Relaxed structures from a DFT study of N on Se's site next to P on Se's site in WSe2 (P63/mmc); 2H polytype, at the measured lattice

They can include metastable forms, forms that only their symmetry keeps from distorting, and reference structures, such as a clean host or a free molecule. Many lattices were held, and may come from another functional. Learned potentials proposed many of the starting structures, and made any amorphous part.

A supercell with the defect (1 N, 1 P, 46 Se and 24 W atoms), relaxed in r2SCAN:
72
Lattice="-9.846 5.6846 0 -9.846 -5.6846 0 3.282 0 12.96" pbc="T T T"
Se -13.128 -1.901 1.549
Se -14.763 0.933 1.549
Se -6.549 3.787 1.549
Se -8.201 -4.738 1.554
Se -9.843 -1.899 1.556
Se -6.556 -1.898 1.557
Se -3.278 -1.896 1.556
Se -11.481 0.94 1.557
Se -8.197 0.947 1.557
Se -4.911 0.947 1.556
Se -1.644 0.948 1.556
Se -9.843 3.787 1.554
W -9.841 -3.794 3.221
W -6.553 -3.795 3.217
W -14.759 -0.953 3.222
W -11.484 -0.953 3.22
W -1.634 -0.951 3.22
W -8.196 -0.95 3.22
W -4.915 -0.948 3.223
W -13.122 1.889 3.217
W -9.838 1.892 3.221
W -6.554 1.894 3.22
W -3.276 1.896 3.226
W -8.195 4.731 3.215
Se -8.194 -4.746 4.88
Se -13.123 -1.897 4.894
Se -9.84 -1.895 4.884
Se -6.558 -1.901 4.888
Se -3.276 -1.903 4.888
Se -14.762 0.944 4.888
Se -11.482 0.943 4.888
Se -8.198 0.944 4.889
Se -4.919 0.945 4.893
Se -1.639 0.94 4.887
Se -9.838 3.787 4.888
Se -6.558 3.786 4.889
Se -9.855 -3.797 7.859
Se -6.583 -3.785 8.096
Se -11.489 -0.95 8.054
Se -1.643 -0.951 8.086
Se -14.785 -0.929 8.092
Se -8.215 -0.941 8.109
Se -4.917 -0.939 8.096
Se -13.142 1.89 8.109
Se -9.837 1.882 8.102
Se -6.554 1.903 8.105
Se -3.272 1.894 8.093
Se -8.208 4.745 8.1
W -8.334 -4.67 9.715
W -9.88 -2.021 9.729
W -13.122 -1.869 9.749
W -1.537 0.998 9.699
W -6.564 -1.888 9.757
W -3.284 -1.884 9.758
W -11.49 0.905 9.763
W -14.801 0.957 9.767
W -8.195 0.953 9.771
W -4.908 0.952 9.76
W -9.853 3.779 9.753
W -6.566 3.798 9.764
N -9.855 -3.776 10.644
P -11.458 -0.99 11.248
Se -6.645 -3.782 11.404
Se -8.246 -0.99 11.394
Se -14.762 -0.939 11.423
Se -4.913 -0.938 11.426
Se -1.615 -0.893 11.397
Se -13.126 1.89 11.413
Se -9.847 1.874 11.425
Se -6.543 1.905 11.431
Se -3.194 1.913 11.397
Se -8.236 4.795 11.393

A supercell with the defect (1 N, 1 P, 46 Se and 24 W atoms), relaxed in HSE06:
72
Lattice="-9.846 5.6846 0 -9.846 -5.6846 0 3.282 0 12.96" pbc="T T T"
Se -8.199 -4.74 1.565
Se -13.127 -1.903 1.561
Se -9.842 -1.902 1.567
Se -6.555 -1.899 1.567
Se -3.277 -1.898 1.566
Se -14.762 0.932 1.56
Se -11.48 0.939 1.566
Se -8.195 0.944 1.568
Se -4.91 0.946 1.568
Se -1.641 0.945 1.568
Se -9.842 3.785 1.565
Se -6.549 3.785 1.56
W -9.84 -3.796 3.22
W -6.552 -3.796 3.215
W -14.759 -0.954 3.22
W -11.483 -0.955 3.218
W -8.196 -0.952 3.218
W -4.914 -0.951 3.221
W -1.633 -0.953 3.219
W -13.121 1.888 3.215
W -9.837 1.89 3.219
W -6.553 1.891 3.219
W -3.275 1.893 3.225
W -8.194 4.73 3.214
Se -8.193 -4.747 4.867
Se -13.122 -1.898 4.879
Se -9.839 -1.897 4.87
Se -6.557 -1.902 4.873
Se -3.274 -1.904 4.873
Se -14.761 0.942 4.873
Se -11.481 0.942 4.872
Se -8.197 0.942 4.874
Se -4.917 0.943 4.878
Se -1.637 0.938 4.874
Se -9.837 3.784 4.872
Se -6.558 3.784 4.874
Se -9.857 -3.796 7.872
Se -6.585 -3.782 8.111
Se -11.491 -0.95 8.07
Se -14.788 -0.926 8.105
Se -8.214 -0.941 8.125
Se -4.916 -0.936 8.109
Se -1.642 -0.949 8.1
Se -13.145 1.892 8.124
Se -9.837 1.88 8.114
Se -6.554 1.904 8.118
Se -3.271 1.898 8.108
Se -8.21 4.748 8.116
W -8.337 -4.665 9.718
W -9.88 -2.025 9.731
W -13.127 -1.865 9.749
W -1.537 1.001 9.699
W -6.561 -1.885 9.759
W -3.285 -1.88 9.759
W -11.492 0.907 9.763
W -14.804 0.959 9.769
W -8.195 0.955 9.772
W -4.907 0.954 9.761
W -9.855 3.777 9.754
W -6.566 3.799 9.764
N -9.856 -3.771 10.632
P -11.464 -0.985 11.242
Se -6.644 -3.779 11.395
Se -8.244 -0.985 11.38
Se -14.766 -0.938 11.415
Se -4.912 -0.934 11.417
Se -1.615 -0.893 11.386
Se -13.128 1.894 11.402
Se -9.848 1.874 11.415
Se -6.543 1.907 11.42
Se -3.197 1.916 11.386
Se -8.237 4.793 11.38

A supercell with the defect (1 N, 1 P, 46 Se and 24 W atoms), relaxed in PBEsol:
72
Lattice="-9.846 5.6846 0 -9.846 -5.6846 0 3.282 0 12.96" pbc="T T T"
Se -8.198 -4.737 1.543
Se -13.124 -1.9 1.542
Se -9.84 -1.9 1.547
Se -6.552 -1.899 1.547
Se -3.275 -1.895 1.545
Se -14.759 0.932 1.539
Se -11.477 0.94 1.545
Se -8.193 0.947 1.545
Se -4.909 0.946 1.549
Se -9.84 3.787 1.543
Se -6.543 3.788 1.538
Se -1.638 0.947 1.551
W -9.836 -3.794 3.217
W -6.549 -3.795 3.21
W -14.755 -0.952 3.217
W -11.48 -0.953 3.214
W -1.63 -0.951 3.214
W -8.193 -0.95 3.212
W -4.911 -0.949 3.217
W -13.118 1.89 3.209
W -9.834 1.892 3.213
W -6.55 1.894 3.213
W -3.272 1.896 3.222
W -8.19 4.732 3.207
Se -8.189 -4.746 4.879
Se -13.118 -1.896 4.893
Se -9.835 -1.895 4.883
Se -6.555 -1.901 4.885
Se -3.271 -1.903 4.884
Se -14.758 0.945 4.885
Se -11.477 0.944 4.883
Se -8.194 0.945 4.884
Se -4.916 0.945 4.889
Se -1.633 0.94 4.887
Se -9.833 3.786 4.883
Se -6.555 3.786 4.885
Se -9.859 -3.797 7.862
Se -6.585 -3.786 8.099
Se -11.494 -0.95 8.06
Se -1.647 -0.95 8.09
Se -14.789 -0.931 8.097
Se -8.22 -0.941 8.11
Se -4.92 -0.939 8.099
Se -13.145 1.889 8.112
Se -9.842 1.883 8.104
Se -6.561 1.903 8.108
Se -3.278 1.896 8.096
Se -8.211 4.746 8.104
W -8.335 -4.671 9.723
W -9.883 -2.017 9.733
W -1.545 0.999 9.705
W -13.127 -1.87 9.757
W -6.568 -1.887 9.762
W -3.288 -1.886 9.764
W -11.493 0.906 9.77
W -14.803 0.956 9.775
W -8.201 0.952 9.777
W -4.914 0.953 9.765
W -9.856 3.779 9.76
W -6.571 3.798 9.771
N -9.86 -3.777 10.641
P -11.462 -0.988 11.264
Se -6.643 -3.782 11.412
Se -8.25 -0.988 11.402
Se -14.765 -0.941 11.436
Se -4.918 -0.937 11.436
Se -1.621 -0.895 11.405
Se -13.127 1.89 11.424
Se -9.851 1.874 11.436
Se -6.549 1.904 11.441
Se -3.204 1.912 11.405
Se -8.237 4.793 11.404

A supercell with the defect (1 N, 1 P, 46 Se and 24 W atoms), relaxed in RPBE:
72
Lattice="-9.846 5.6846 0 -9.846 -5.6846 0 3.282 0 12.96" pbc="T T T"
Se -8.197 -4.74 1.526
Se -13.126 -1.904 1.518
Se -9.841 -1.9 1.529
Se -6.552 -1.899 1.53
Se -3.275 -1.897 1.528
Se -14.76 0.931 1.522
Se -11.477 0.939 1.529
Se -8.193 0.946 1.529
Se -4.909 0.946 1.529
Se -1.641 0.947 1.528
Se -9.84 3.786 1.528
Se -6.544 3.788 1.52
W -9.838 -3.795 3.217
W -6.549 -3.796 3.213
W -14.754 -0.954 3.218
W -11.483 -0.955 3.216
W -8.192 -0.95 3.215
W -1.631 -0.951 3.216
W -4.911 -0.949 3.219
W -13.118 1.889 3.213
W -9.834 1.891 3.218
W -6.55 1.894 3.216
W -3.273 1.895 3.222
W -8.191 4.73 3.211
Se -8.192 -4.747 4.901
Se -13.12 -1.899 4.915
Se -9.837 -1.895 4.903
Se -6.555 -1.901 4.908
Se -3.273 -1.903 4.909
Se -14.759 0.943 4.908
Se -11.478 0.942 4.908
Se -8.194 0.943 4.909
Se -4.916 0.944 4.912
Se -1.635 0.939 4.908
Se -9.835 3.786 4.907
Se -6.555 3.786 4.909
Se -9.856 -3.796 7.849
Se -11.493 -0.949 8.036
Se -6.583 -3.786 8.076
Se -1.648 -0.95 8.066
Se -14.788 -0.929 8.072
Se -8.218 -0.941 8.088
Se -4.921 -0.938 8.075
Se -13.145 1.892 8.088
Se -9.841 1.883 8.079
Se -6.559 1.904 8.084
Se -3.278 1.897 8.074
Se -8.209 4.746 8.081
W -8.331 -4.672 9.723
W -9.883 -2.014 9.735
W -1.547 0.997 9.704
W -13.127 -1.867 9.754
W -6.567 -1.887 9.76
W -3.288 -1.884 9.761
W -11.494 0.907 9.766
W -14.802 0.958 9.772
W -8.2 0.953 9.773
W -4.912 0.954 9.764
W -9.856 3.779 9.756
W -6.569 3.798 9.769
N -9.859 -3.775 10.665
P -11.462 -0.984 11.279
Se -6.643 -3.782 11.432
Se -8.251 -0.986 11.42
Se -1.619 -0.894 11.422
Se -13.127 1.892 11.441
Se -3.2 1.915 11.424
Se -8.238 4.792 11.421
Se -14.764 -0.939 11.453
Se -4.917 -0.937 11.454
Se -9.852 1.875 11.451
Se -6.548 1.904 11.457
